First-principles data

Task: estimate the r2SCAN molecular dynamics result for the recoil ejection of WF from the surface of surface obtained by adding 1.2 F atoms per nm² to bare W(110) (WF incl. shared ligands, outward surface-normal recoil of 11.43 eV (one trajectory), 10 W-W and 1 F-W surface bonds, W 1.62 Å below the top atom, 0.85 nm² cell, 0 K).
Answer: Ek of WF normal to the surface (t = 173.58 fs) 1.03 eV and Ek of WF normal to the surface (t = 229.16 fs) 0.61 eV

Task: estimate the PBEsol on HSE06 geometries result for C replacing N neighboring Ga replacing Al in AlN (aluminium nitride) (charge 0, spin 1/2, about C1 symmetry, nucleus: Al with 3 N at 1.87 to 1.89 Å and 1 C at 2.04 Å, 2.04 Å from the atom with the most spin) (remark: the isotropic part lacks core polarization).
Answer: isotropic ²⁷Al HFCC 44.6 MHz and ²⁷Al dipolar hyperfine coupling b (A∥ = a_iso + 2b) 15.7 MHz

Task: estimate the PBEsol on rescaled r2SCAN geometries result for interstitial O in V2N (P-31m) (under 1 bar of O2, if no compound forms) (remark: not checked against measurements; beyond the dilute limit, so only a formal value).
Answer: log10 of the equilibrium concentration of dissolved O in atoms per host atom at 100 °C 26.7, log10 of the equilibrium concentration of dissolved O in atoms per host atom at 400 °C 12.6 and log10 of the equilibrium concentration of dissolved O in atoms per host atom at 800 °C 6.2

Q: What does r²SCAN give for the C-on-Si substitutional center near the interface of SiO2 with the polar basal planes of 4H-SiC (1.7 Å into the amorphous SiO2 from interface 1, the Si face, (0001), of 4H-SiC against SiO2, at a site bonded to 4 O, Fermi level at the VBM of 4H-SiC, against graphite and Si) (remark: one site in one model; not checked against measurements)?
A: The ΔEf, charge state 0 is 6.14 eV.

Q: What does PBEsol on HSE06 geometries give for Be replacing Si neighboring Sc replacing Si in 4H-carborundum (#186) (4H polytype, charge -2, spin 1/2, on the hexagonal site of Si and the quasi-cubic site of Si, about Cs symmetry, nucleus: C with 4 Si at 1.86 to 1.91 Å, 2.81 Å from the atom with the most spin, mean of 2 alike)?
A: The isotropic ¹³C hyperfine coupling constant is 13.1 MHz, the ¹³C anisotropic hyperfine parameter b (A∥ = a + 2b) is 4.90 MHz and the Voronoi atomic spin population ρ is 0.045 electrons.

Q: What does LAK on r2SCAN geometries give for an O atom (neighbours Ga at 1.84 Å (which has 4 O), Ga at 1.93 Å (5 O), Ga at 1.96 Å (3 O); 3.06 Å from the defect) at an O vacancy with one H 3.7 Å away (charge 0; as H on metal; the missing O was bonded to 3 Ga; the metals nearest to the vacant site are Ga at 1.8 Å, Ga at 1.9 Å, In at 2.7 Å, Ga at 2.9 Å and Ga at 3.8 Å) in a-In-Ga-O (cation ratio In:Ga = 1:2) (remark: a learned potential made the glass; this form is never the stable one in HSE06)?
A: The integrated s spin density within the atom's PAW sphere is 0.007 electrons and the p component of the local spin magnetization in the PAW sphere is 0.046 electrons.

Q: What does PBEsol on HSE06 geometries give for Tc on Zr's site in monoclinic ZrO2 (P21/c) (charge +2, spin 1/2, about C1 symmetry, nucleus: O with 1 Tc at 1.98 Å and 2 Zr at 2.12 to 2.13 Å, 1.98 Å from the atom with the most spin)?
A: The isotropic hyperfine interaction with the oxygen-17 nucleus is -0.47 MHz, the anisotropic ¹⁷O hyperfine coupling constant b (A∥ = a + 2b) is -4.05 MHz, the oxygen-17 quadrupole coupling constant (QCC) is -4.42 MHz and the Voronoi atomic spin population ρ is 0.020 electrons.

Task: estimate the r2SCAN+rVV10//rev-vdW-DF2 result for Ru(PF3)5(ads) → Ru(PF3)4(ads) + PF3(ads) on I-covered Ru(0001), initial I coverage 2.5 atoms nm⁻² (1.59 nm² of surface per periodic cell) (remark: the same calculation in rev-vdW-DF2 missed its lab check on clean surfaces' barriers; an adsorbed state may be short-lived; the layer rearranges into a lower form than its reference; the layer has a lower arrangement that the search missed; the search may have missed a lower arrangement of the layer; the saddle is mainly another motion than the bond's breaking; further bonds break past the saddle).
Answer: Ea,rev (from separately adsorbed products) 3.84 eV

Q: What does HSE06 give for Cd replacing Hf in monoclinic hafnium dioxide (#14) (charge -1, spin 1/2, about C1 symmetry, nucleus: Hf with 7 O at 1.98 to 2.31 Å, 4.69 Å from the atom with the most spin) (remark: this charge is never the stable one; the isotropic part lacks core polarization)?
A: The ¹⁷⁷Hf principal hyperfine coupling constant (smallest in magnitude) is 7.08 MHz, the ¹⁷⁷Hf A-tensor eigenvalue of intermediate magnitude is 7.17 MHz and the ¹⁷⁷Hf principal hyperfine coupling constant (largest in magnitude) is 10.7 MHz.

Q: What does PBEsol on r2SCAN geometries give for interstitial F (4.1 Å into the electrode from the electrode's outer plane; nearest its centre are F at 0.0 Å, Al at 1.9 Å and Ti at 2.1 Å) in a stack of (001)-oriented monoclinic HfO2 between (001)-oriented Ti3AlC electrodes (remark: atoms' shifts narrowly missed their lab check; one small model of the interface; the stack's own moments are left out)?
A: The defect-induced initial-state Al 2p core-level shift for one atom 1.9 Å from the defect center is 0.76 eV, the defect-induced initial-state Ti 2p binding-energy shift averaged over 3 atoms 2.1 Å from the defect center is 0.25 eV, the defect-induced initial-state Ti 2p core-level shift for one atom 2.2 Å from the defect center is 0.24 eV, the defect-induced initial-state Al 2p core-level shift for one atom 2.7 Å from the defect center is 0.09 eV, the defect-induced initial-state C 1s core-level shift for one atom 2.9 Å from the defect center is 0.04 eV and the defect-induced initial-state C 1s binding-energy shift averaged over 3 atoms 3.0 Å from the defect center is 0.06 eV.

Q: What does r2SCAN ΔSCF on r2SCAN+rVV10 geometries give for a surface O atom (bonded to Ge, and to Zr of the adsorbate; level with the adsorbate-free surface's top heavy atom) beside the adsorbed product of the step O-H* + Zr(NMe2)4 → O-Zr(NMe2)3* + HNMe2 on Ge(100)-(2×1), with one OH and one H on each dimer, and every OH on the same side of the row (coverage 0.78 per nm²) (remark: its lab check passed, but had no case like this; the product may have lower forms)?
A: The O 1s core-level binding energy (CLBE, from the surface's pre-adsorption vacuum level, aligned to one measured peak) is 534.77 eV.

Task: estimate the r²SCAN result for Sn at an Pd site in a-Pd80Si20 (mean of the per-site values) (remark: not checked against measurements; a learned potential made the glass; some hops differ from the host atom's; sites were chosen for an easy hop of the host's atom).
Answer: vacancy binding energy, Eb, with a neighbouring Pd vacancy (positive if attractive) 0.26 eV

Q: What does RPBE ΔSCF on r2SCAN+rVV10 geometries give for a W atom (in C5O5W; bonded to 5 C, and to 3 Al of the surface) of the adsorbed product of the step W(CO)6 → W(CO)5* + CO* on bare Al(111) (coverage 0.91 per nm²) (remark: its lab check passed, but had no case like this; its calibration, in a metal, may not carry over; the product may have lower forms; less sure for a transition metal in a compound)?
A: The BE(W 4f7/2) relative to the Fermi edge with single-line experimental calibration is 31.70 eV.

Task: estimate the r2SCAN+rVV10 result for the band of the rock of CH3 bonded to Al (the higher in wavenumber of 2 such; 2 modes per cell) at the reacting site before the step O-H* + O-AlMe2* → (O)2AlMe* + CH4 (earlier: AlMe3 monomer binds at O-H and loses Me as CH4) on amorphous InGaZnO4 slab bearing 6.9 OH per square nanometer of surface (cell covering 1.2 square nanometres) (remark: such values missed their lab check in r2SCAN+rVV10; one small patch, and a learned potential made the glass; noisy force constants).
Answer: intensity-weighted mean harmonic frequency 702 1/cm

Task: estimate the LDA result for polar orthorhombic ZrO2 (space group Pca2_1) with 6.25% of the cations replaced by Mg and 6.25% by Mo (zero stress, one Zr28Mg2Mo2O64 special quasirandom structure (SQS)) (remark: not checked against measurements).
Answer: calculated bandgap energy (counting any defect levels) 1.95 eV

Task: estimate the PBEsol result for GaN:Gd (33.3 cat%), layered hexagonal structure with the layers fixed flat (epitaxial constraint: wurtzite-phase (0001), biaxial strain +3%, single quasirandom configuration, Ga32Gd16N48) (remark: not checked against measurements).
Answer: lattice parameter a 3.507 Å and unit-cell parameter c 4.960 Å

Task: estimate the harmonic transition-state theory on rev-vdW-DF2 result for the reaction TaHCp2(NH)* → TaHCp2* + NH* on N-terminated ε-TaN(10-11) (remark: this method missed its lab check on barriers).
Answer: log10(kf/s⁻¹) at 200 °C 6.1, log10(kf/s⁻¹) at 300 °C 7.4 and log10(kf/s⁻¹) at 400 °C 8.3

Q: What does optB88-vdW//rev-vdW-DF2 give for the reaction Sc(MeCp)3* → Sc(MeCp)2* + (MeCp)* on Al/Sc-terminated Al3Sc(111) precovered with 6.9 CH3 per nm² (2.03 nm² cell) (remark: the same calculation in rev-vdW-DF2 missed its lab check on clean surfaces' barriers; only an estimate, as no saddle converged; it binds differently on the clean surface; the clean surface's value is doubtful)?
A: The change in transition-state energy from the clean surface, with both energies relative to the gas is 2.05 eV.

Q: What does PBEsol on HSE06 geometries give for Hf replacing Si neighboring N replacing O in alpha-quartz silicon dioxide (charge +1, spin 1, about C1 symmetry, nucleus: O with 2 Si at 1.60 to 1.62 Å, 2.62 Å from the atom with the most spin)?
A: The isotropic hyperfine interaction with the oxygen-17 nucleus is -9.35 MHz, the anisotropic ¹⁷O hyperfine coupling constant b (A∥ = a + 2b) is -3.27 MHz, the oxygen-17 quadrupole coupling constant (QCC) is -4.71 MHz and the Voronoi atomic spin population ρ is 0.048 electrons.

Q: What does PBEsol give for the band of the C-H stretch of CH3 bonded to N (the lower in wavenumber of 2 such; 2 modes per cell) at the reacting site after the step SiMe3* → SiMe2* + Me* (earlier: SiMe3(NMe2) dissociates at its bond to NMe2) on bare Ir(111) surface (cell covering 1.0 square nanometres) (remark: the product may have lower forms)?
A: The average bond length for the stretching mode is 1.122 Å.

Q: What does HSE06 give for a Si dangling bond (backed by two Si and one O) with As in place of the Si near the interface of HfO2 on Si(001) (0.5 Å into the Si from interface 1, the upper (001) face of Si against HfO2) (remark: one site in one model)?
A: The net spin magnetic moment in charge state -2 is 0.00 μB, the d_min of the As atom (bond to Si, q = -2) is 2.310 Å and the IAO charge of the As atom, charge state -2 is -0.47 e.

Q: What does r2SCAN+rVV10 give for Cl on S's site beside Cl on S's site in the same plane in free-standing monolayer 2H-MoS2 (remark: not checked against measurements)?
A: The association energy (positive if bound) for neutral pair from neutral constituents is 0.34 eV.

Task: estimate the r²SCAN result for Be diffusion via vacancies in cubic CoSi2 (cobalt disilicide) (#225) (substitutional on the Si site, paired with a Si vacancy, chemical potentials limited by the elemental phases or spontaneous vacancy formation, competing compounds neglected) (remark: this method missed its lab check; an upper bound; diffusion in real samples may be far faster).
Answer: Q with thermal equilibrium vacancies (Co-rich limit) 3.38 eV and Q with thermal equilibrium vacancies (Si-rich limit) 3.99 eV

Task: estimate the LDA result for zinc blende BeO (under no external stress) (remark: not checked against measurements).
Answer: relative energy (wurtzite phase = 0) 12.3 meV per formula unit